DFT (PBE) run on hexagonal ZrRuC [P-62m] finished: density of states within about 0.2 eV of the Fermi energy = 0.506 states/eV per atom, VRH shear modulus G = 122.7 GPa, VRH Young's modulus = 315.9 GPa, elastic stiffness constant C11 = 405.1 GPa, elastic stiffness constant C12 = 159.7 GPa, elastic stiffness constant C13 = 179.6 GPa
DFT (PBE) run on tetragonal ordered Si0.5Sn0.5 [I-4m2] finished: density of states within about 0.2 eV of the Fermi energy = 0.418 states/eV per atom, mean Fermi velocity ⟨vF⟩ = 12.05 10⁵ m/s
DFT (PBE) run on monoclinic Na6ZnGa2 [C2/m], in the Na6ZnSn2 lattice finished: density of states within about 0.2 eV of the Fermi energy = 0.546 states/eV per atom
DFT (PBE) run on orthorhombic KBiNb2O6 [Amm2] finished: density of states within about 0.2 eV of the Fermi energy = 0.385 states/eV per atom